Formula, Space group, Functional, Occupation n_5p per Ba atom, Occupied Ba 5p band center relative to the valence band maximum [eV], Occupation n_1s per H atom, Occupied H 1s band center relative to the valence band maximum [eV], Occupation n_4p per Br atom, Occupied Br 4p band center relative to the valence band maximum [eV]
BaH2Br4, Fdd2, r2SCAN+rVV10, 6.0, -11.56, 0.6, -5.01, 5.5, -1.43